Computed values

crystal; space group; functional; occupation n_5s per Sn atom; centre of gravity of the occupied Sn 5s states with respect to the top of the valence band [eV]; occupation n_5p per Sn atom; centre of gravity of the occupied Sn 5p states with respect to the top of the valence band [eV]; occupation n_2p per O atom; centre of gravity of the occupied O 2p states with respect to the top of the valence band [eV]
monoclinic tin sesquioxide; C2/m; r2SCAN+rVV10; 1.1; -5.63; 1.1; -4.23; 5.0; -3.88